First-principles data

InMnVF6 (indium manganese vanadium fluoride) [P312] by r2SCAN => ΔEf -2.78 eV per atom
RuSi (ruthenium silicide) [Fm-3m] by PET-OMat-S (machine-learned potential) => ΔEf 0.04 eV per atom; vs lab value: RuSi (phase not stated): formation enthalpy = -0.347 eV/atom (298 K)
Li5PS [P4/mmm] by r2SCAN => ΔEf -1.08 eV per atom
UPd2Sn3 [P6/mmm] by PBEsol (remark: not the ground state) => ΔEf -0.09 eV per atom
NaCdI3 [R-3] by PBEsol => ΔEf -0.99 eV per atom
HfCo4Ge6 (hafnium cobalt germanide) [I-42m] by HSE06 (remark: doubtful: it includes the strain energy of another functional's geometry) => ΔEf -0.10 eV per atom
LaC2 [Fm-3m] by rSCAN => ΔEf 1.83 eV per atom; vs lab value: LaC2 (I4/mmm): formation enthalpy = -0.246 eV/atom (298 K)
VNi7 [P-6m2] by r2SCAN => ΔEf -0.04 eV per atom
Mn2Zr2CSn2 [I4/mmm] by SevenNet-l3i5 (machine-learned potential) => ΔEf -0.39 eV per atom
Cd2GeSe4 [Ama2] by LDA (remark: doubtful: it includes the strain energy of another functional's geometry) => ΔEf -0.28 eV per atom
LuHBrI [P3m1] by LDA (remark: doubtful: it includes the strain energy of another functional's geometry) => ΔEf -1.60 eV per atom
intermetallic Mg4La2PtCd [Amm2] by N12 => ΔEf -0.37 eV per atom